Formula & Symmetry & Method & Calculated bandgap [eV] \\
\hline
tetragonal barium magnesium fluoride Ba$_{2}$MgF$_{6}$ & I4/mmm & HSE06 hybrid DFT & 9.00 \\
rhombohedral rhenium osmium boride Re$_{5}$Os$_{2}$B$_{4}$ & R3m & r2SCAN meta-GGA & 0.00 \\